Calculated properties

[MACE-MPA-0 (machine-learned potential)] ordered InAl0.5Ga0.5O3 (R3): Hill-averaged shear modulus GH = 81.32 GPa, E_VRH = 210.1 GPa, frequency of the highest optical mode at Γ in the computed cell = 628.1 1/cm, enthalpy of mixing ΔH_mix from the R3c end members InGaO3 and InAlO3 = 2.116 meV/atom, νH = 0.291, polycrystalline longitudinal sound velocity = 6.582 km s⁻¹
[SevenNet-0 (machine-learned potential)] BeAl2Ni3 (P-3m1): Hill-averaged shear modulus GH = 32.12 GPa, E_VRH = 90.67 GPa, frequency of the highest optical mode at Γ in the computed cell = 313.9 1/cm, enthalpy of mixing ΔH_mix from the Pm-3m end members BeNi and AlNi = 18.19 meV/atom, νH = 0.412, polycrystalline longitudinal sound velocity = 5.985 km s⁻¹
[DFT (LDA)] Si2SnGe (Pmm2): Hill-averaged shear modulus GH = 49.86 GPa, E_VRH = 122.2 GPa
[PET-OMAD-S (machine-learned potential)] ordered Sn0.5Ge2.5N4 (Pm): Hill-averaged shear modulus GH = 50.89 GPa, E_VRH = 135.7 GPa, frequency of the highest optical mode at Γ in the computed cell = 902.3 1/cm, enthalpy of mixing ΔH_mix from the P63/m end members Sn3N4 and Ge3N4 = 36.39 meV/atom
[DFT-PBE] Al4As3Sb (Amm2): Hill-averaged shear modulus GH = 36.22 GPa, E_VRH = 90.85 GPa
[GFN1-xTB (tight binding)] zincblende aluminium phosphide: Hill-averaged shear modulus GH = 36.68 GPa, E_VRH = 92.86 GPa, C11 = 99.19 GPa, C12 = 49.50 GPa, C44 = 47.64 GPa, frequency of the highest optical mode at Γ in the computed cell = 368.5 1/cm
[SevenNet-l3i5 (machine-learned potential)] CoNiB2 (Amm2): Hill-averaged shear modulus GH = 91.77 GPa, E_VRH = 248.7 GPa, νH = 0.355, polycrystalline longitudinal sound velocity = 7.484 km s⁻¹, polycrystalline transverse sound velocity = 3.547 km s⁻¹, Debye temperature ΘD from the average sound velocity = 595.9 K
[SevenNet-l3i5 (machine-learned potential)] Na2ZnGeO4 (C2/m): Hill-averaged shear modulus GH = 56.19 GPa, E_VRH = 143.9 GPa, νH = 0.281, polycrystalline longitudinal sound velocity = 6.235 km s⁻¹, polycrystalline transverse sound velocity = 3.442 km s⁻¹, Debye temperature ΘD from the average sound velocity = 515.7 K